Simulation summary

B3LYP run on wurtzite CdO finished: theoretical smallest direct gap = 1.461 eV; vs measured: CdO (phase not stated): smallest direct gap = 2.28 eV (100 K, thermoreflectance)